First-principles data

- amorphous In-Zn oxide (In:Zn = 1:5), Zn atom (neighbours O at 1.94, 1.97 and 2.01 Å; H at 1.63 Å; nearest metal Zn at 2.86 Å; 1.63 Å from the defect) at an O vacancy holding two H (charge 0; as two H on metals; the missing O was bonded to 2 In and 2 Zn; nearest metals Zn at 2.1 Å, Zn at 2.1 Å, In at 2.2 Å, In at 2.8 Å and Zn at 3.2 Å): LAK on r2SCAN geometries (remark: such values missed their lab check; a learned potential made the glass; the sign means little, as η is near 1) electric quadrupole interaction constant C_Q(⁶⁷Zn) -9.4 MHz, EFG asymmetry parameter η 0.94
- gallium zinc oxide (amorphous, 2 Ga per 1 Zn), Zn atom (bonded to 4 O; 2.80 Å from the defect) at an O vacancy (charge +2; the missing O was bonded to 2 Ga and 2 Zn; nearest metals Ga at 2.2 Å, Zn at 2.4 Å, Ga at 2.4 Å, Zn at 2.7 Å and Zn at 2.8 Å): LAK on r2SCAN geometries (remark: such values missed their lab check; a learned potential made the glass) electric quadrupole interaction constant C_Q(⁶⁷Zn) 19.9 MHz
- amorphous oxide with a metal composition of In:Ga:Zn = 1:3:6, Zn atom (bonded to 4 O at 1.90 to 2.04 Å), quenched, defect-free, sample ID 7: LAK on r2SCAN geometries (remark: such values missed their lab check; a learned potential made the glass) electric quadrupole interaction constant C_Q(⁶⁷Zn) 20.2 MHz
- amorphous In-Ga-Zn oxide (In:Ga:Zn = 3:2:1), Zn atom (bonded to 4 O; 3.16 Å from the defect) at an O vacancy holding two H (charge 0; as two H on metals; the missing O was bonded to 2 In and 1 Ga; nearest metals Ga at 2.0 Å, In at 2.0 Å, In at 2.2 Å, Ga at 3.2 Å and Ga at 3.4 Å): HSE06 on r2SCAN geometries (remark: such values missed their lab check; a learned potential made the glass) electric quadrupole interaction constant C_Q(⁶⁷Zn) 23.9 MHz
- amorphous In-Zn oxide (In:Zn = 1:2), Zn atom (bonded to 4 O; 3.95 Å from the defect) at an O vacancy with one H 3.9 Å away (charge -1; as H on metal; the missing O was bonded to 1 In and 3 Zn; the metals nearest to the vacant site are In at 1.7 Å, Zn at 1.8 Å, In at 2.4 Å, In at 2.5 Å and Zn at 3.2 Å): LAK on r2SCAN geometries (remark: such values missed their lab check; a learned potential made the glass; it may ionize in a larger cell; metals trap two of the electrons, and in HSE06 such forms are almost never as stable as charge +1; includes a lasting rearrangement of the glass) electric quadrupole interaction constant C_Q(⁶⁷Zn) 17.0 MHz
- amorphous oxide with a metal composition of In:Ga:Zn = 1:1:4, Zn atom (bonded to 4 O at 1.93 to 2.00 Å), quenched, defect-free, sample ID 5: r2SCAN with semicore states (remark: such values missed their lab check; a learned potential made the glass; the sign means little, as η is near 1) electric quadrupole interaction constant C_Q(⁶⁷Zn) 17.8 MHz
- indium zinc oxide (amorphous, 2 In per 1 Zn), Zn atom (bonded to 4 O; 3.00 Å from the defect) at interstitial H (charge -1; as H on metal; nearest metals In at 1.9 Å, In at 2.0 Å, Zn at 2.5 Å, Zn at 2.8 Å and In at 3.0 Å): r2SCAN (remark: such values missed their lab check; a learned potential made the glass; usually not the lowest form at this charge) electric quadrupole interaction constant C_Q(⁶⁷Zn) 32.3 MHz, EFG asymmetry parameter η 0.83
- a-InGaZnO4 (cooling rate 3 K/ps), Zn atom (bonded to 4 O; 2.15 Å from the defect) at an O vacancy (charge +2; the missing O was bonded to 2 In and 2 Zn; nearest metals Zn at 2.1 Å, In at 2.2 Å, In at 2.3 Å, Zn at 2.5 Å and Ga at 2.7 Å): HSE06 on r2SCAN geometries (remark: such values missed their lab check; a learned potential made the glass; includes a lasting rearrangement of the glass) electric quadrupole interaction constant C_Q(⁶⁷Zn) 20.0 MHz
- gallium zinc oxide (amorphous, 1 Ga per 5 Zn), Zn atom (bonded to 4 O; 2.74 Å from the defect) at interstitial H (charge -1; as a hydroxyl; nearest metals Zn at 2.3 Å, Zn at 2.4 Å, Zn at 2.5 Å, Ga at 2.5 Å and Zn at 2.7 Å): LAK on r2SCAN geometries (remark: such values missed their lab check; a learned potential made the glass; metals trap two of the electrons, and in HSE06 such forms are almost never as stable as charge +1; includes a lasting rearrangement of the glass) electric quadrupole interaction constant C_Q(⁶⁷Zn) 16.5 MHz
- amorphous oxide with a metal composition of In:Ga:Zn = 2:1:3, Zn atom (bonded to 5 O; 3.39 Å from the defect) at an O vacancy holding one H (charge +1; as H on metal; the missing O was bonded to 1 In and 2 Zn; nearest metals Zn at 1.8 Å, In at 2.0 Å, Zn at 2.6 Å, Zn at 3.4 Å and Zn at 3.4 Å): LAK on r2SCAN geometries (remark: such values missed their lab check; a learned potential made the glass) electric quadrupole interaction constant C_Q(⁶⁷Zn) 11.3 MHz
- indium zinc oxide (amorphous, 1 In per 3 Zn), Zn atom (bonded to 4 O; 3.13 Å from the defect) at interstitial H (charge -1; as H on metal; nearest metals Zn at 1.5 Å, Zn at 1.8 Å, Zn at 2.1 Å, Zn at 2.7 Å and Zn at 3.1 Å): HSE06 on r2SCAN geometries (remark: such values missed their lab check; a learned potential made the glass; usually not the lowest form at this charge) electric quadrupole interaction constant C_Q(⁶⁷Zn) -15.6 MHz
- indium zinc oxide (amorphous, 5 In per 1 Zn), Zn atom (bonded to 4 O; 2.37 Å from the defect) at interstitial H (charge -1; as a hydroxyl; nearest metals Zn at 2.4 Å, In at 2.6 Å, In at 2.9 Å, In at 3.0 Å and In at 3.0 Å): LAK on r2SCAN geometries (remark: such values missed their lab check; a learned potential made the glass; the structure isn't a minimum in HSE06; it may ionize in a larger cell; metals trap two of the electrons, and in HSE06 such forms are almost never as stable as charge +1; includes a lasting rearrangement of the glass) electric quadrupole interaction constant C_Q(⁶⁷Zn) 15.9 MHz
- amorphous In-Ga-Zn oxide (In:Ga:Zn = 1:2:1), Zn atom (bonded to 4 O at 1.97 to 2.07 Å), defect-free, quenched sample 5: r2SCAN with semicore states (remark: such values missed their lab check; a learned potential made the glass) electric quadrupole interaction constant C_Q(⁶⁷Zn) 16.6 MHz
- amorphous oxide with a metal composition of In:Ga:Zn = 5:1:6, Zn atom (bonded to 4 O; 3.31 Å from the defect) at interstitial H (charge -1; as H on metal; nearest metals Zn at 1.7 Å, In at 1.9 Å, Zn at 2.2 Å, Zn at 3.3 Å and Zn at 3.3 Å): LAK on r2SCAN geometries (remark: such values missed their lab check; a learned potential made the glass; usually not the lowest form at this charge) electric quadrupole interaction constant C_Q(⁶⁷Zn) 29.1 MHz
- indium zinc oxide (amorphous, 1 In per 1 Zn), Zn atom (bonded to 4 O at 1.91 to 2.05 Å), quenched, defect-free, sample ID 7: r2SCAN with semicore states (remark: such values missed their lab check; a learned potential made the glass) electric quadrupole interaction constant C_Q(⁶⁷Zn) 27.2 MHz
- gallium zinc oxide (amorphous, 1 Ga per 1 Zn), Zn atom (bonded to 5 O at 1.86 to 2.35 Å), quenched, defect-free, sample ID 8: r2SCAN with semicore states (remark: such values missed their lab check; a learned potential made the glass) electric quadrupole interaction constant C_Q(⁶⁷Zn) -32.6 MHz
- gallium zinc oxide (amorphous, 5 Ga per 1 Zn), Zn atom (bonded to 4 O; 2.81 Å from the defect) at an O vacancy (charge 0; the missing O was bonded to 3 Ga; nearest metals Ga at 1.6 Å, Ga at 1.7 Å, Ga at 2.1 Å, Zn at 2.8 Å and Ga at 3.0 Å): r2SCAN (remark: such values missed their lab check; a learned potential made the glass) electric quadrupole interaction constant C_Q(⁶⁷Zn) 17.3 MHz, EFG asymmetry parameter η 0.72
- gallium zinc oxide (amorphous, 1 Ga per 2 Zn), Zn atom (bonded to 3 O and 1 H; to 4 O without the defect; 1.76 Å from the defect) at an O vacancy holding one H (charge +1; as H on metal; the missing O was bonded to 1 Ga and 2 Zn; nearest metals Ga at 1.7 Å, Zn at 1.9 Å, Zn at 3.3 Å, Zn at 3.3 Å and Ga at 3.3 Å): LAK on r2SCAN geometries (remark: such values missed their lab check; a learned potential made the glass) electric quadrupole interaction constant C_Q(⁶⁷Zn) 16.1 MHz
- amorphous oxide with a metal composition of In:Ga:Zn = 2:3:1, Zn atom (bonded to 4 O at 1.89 to 2.14 Å), quenched, defect-free, sample ID 4: r2SCAN with semicore states (remark: such values missed their lab check; a learned potential made the glass) electric quadrupole interaction constant C_Q(⁶⁷Zn) 36.2 MHz